Simulation summary

* a-InGaZnO4 functionalized with OH at 6.9 groups/nm², surface Ga atom (bonded to 4 O, and to Cl of the adsorbate; 2.0 Å below the adsorbate-free surface's top heavy atom) beside reacted TaCl5 (split into Cl4Ta (on In and O) and Cl (on Ga)), surface coverage 0.86 nm⁻²: r2SCAN ΔSCF on r2SCAN+rVV10 geometries (remark: its lab check passed, but had no case like this; one small patch, and a learned potential made the glass; the surface is metastable, as it has a lower form; its calibration, in a metal, may not carry over; other products may be lower) Ga 2p3/2 binding energy (referenced to the vacuum level of the adsorbate-free surface, calibrated to one measured line) 1121.95 eV
* bare GaN(10-10), surface Ga atom (bonded to 3 N, and to C of the adsorbate; 0.2 Å above the adsorbate-free surface's top heavy atom) beside reacted InMe3 (split into CH3In (on Ga and N), CH3 (on N) and CH3 (on Ga)), coverage 1.01 per nm²: r2SCAN ΔSCF on r2SCAN+rVV10 geometries (remark: its lab check passed, but had no case like this; its calibration, in a metal, may not carry over; other products may be lower) Ga 2p3/2 binding energy (referenced to the vacuum level of the adsorbate-free surface, calibrated to one measured line) 1121.03 eV